DFT results

We ran r2SCAN+SOC on LiSr2Ge3 in Fddd (crystal structure from r²SCAN, cell edges a, b, c in order of increasing length) (remark: its Fermi surface is small, so slight doping could change this greatly) and found that its ballistic conductance per area (across the (001) plane) is 0.0337 ×10¹⁵ S/m², its ballistic conductance per area (across the (100) plane) is 0.0368 ×10¹⁵ S/m², its ballistic conductance per area (across the (010) plane) is 0.0555 ×10¹⁵ S/m², its ballistic conductance per area (across the (110) plane) is 0.0440 ×10¹⁵ S/m², its ballistic conductance per area (across the (101) plane) is 0.0367 ×10¹⁵ S/m² and its ballistic conductance per area (across the (011) plane) is 0.0487 ×10¹⁵ S/m².

We ran transition-state theory on RPBE with r2SCAN+rVV10's prefactor on one adsorbed Pt atom on an Ag(111) substrate (remark: the same calculation in r2SCAN+rVV10 missed its lab check on barriers; only a scale, as the barrier is under 3 kT) and found that its rate per path of hopping in the easiest direction (25 °C) is 3.4e+11 s⁻¹, its rate per path of hopping in the easiest direction (100 °C) is 4.7e+11 s⁻¹, its rate per path of hopping in the easiest direction (250 °C) is 7e+11 s⁻¹ and its rate per path of hopping in the easiest direction (400 °C) is 8.7e+11 s⁻¹.